DFT results

- Au4PbTi11 [Immm], close pair: PBEsol (remark: doubtful) E(pair) − E(isolated defects) 0.241 eV
- Zn8Pd [I4/mmm], neutral vacant Zn site (next to 2 Pd and 10 Zn), 27-atom cell, Zn-rich: PBEsol energy of formation 0.41 eV
- InAg2Mg(110) surface [Fm-3m], 4.7 Å film: MS-B86bl (remark: doubtful: it includes the strain energy of another functional's geometry) γ_surf 0.69 J/m^2
- BiSeI [Pnma], (010) surface, 6.3 Å film: r2SCAN ionization energy 5.76 eV [experiment: BiSeI (Pnma): ionisation energy 6.3 eV (approximate; BiOI contamination observed on sample surface)]
- FeSn2 (iron distannide) [Fmmm], Ca replacing Sn (site 1 of 2), 1 in 24: r2SCAN+rVV10 average DOS within approximately ±0.4 eV of the Fermi level 0.448 states/eV per atom, spin polarization near E_F 0.53 %, total spin magnetic moment of the cell 0.594 Bohr magnetons, highest spin moment of any atom 2.627 Bohr magnetons
- W2TaHfSi2 [Fmm2]: r2SCAN volume per atom 15.6 Å³/atom
- AlMn5Nb4 [P4/mmm], neutral Nb antisite on the Al site, 40-atom cell, from the pure elements: PBEsol energy of formation -0.06 eV
- SrNiIn4 [Cmcm], (110) surface, 4.3 Å film: HSE06 (remark: doubtful) average DOS within approximately ±0.2 eV of the Fermi level 0.533 states/eV per atom